Calculated properties

compound, system, functional, remark, angle of departure from the surface normal as the recoiling HfFO(OH) comes clear [°], surface-parallel component of the HfFO(OH) translational energy at escape [eV], internal kinetic energy of HfFO(OH) at the moment of escape [eV], lattice kinetic energy as the departing HfFO(OH) clears the slab [eV], maximum substrate atom displacement at the moment of HfFO(OH) escape [Å]
amorphous HfO₂ (6.7 OH per nm²) after substitution of F for OH at 1.7 per nm², "recoil ejection of HfF from the surface, single trajectory, recoil energy 17.91 eV, whole HfF group kicked along the outward surface normal, 5 Hf–O bonds to the surface, group's Hf atom 3.22 Å below the topmost atom, 1.19 nm² cell, 0 K", r2SCAN molecular dynamics, "may be off, as the trajectory didn't conserve energy well; a learned potential made the glass", 16, 0.19, 0.84, 2.80, 0.72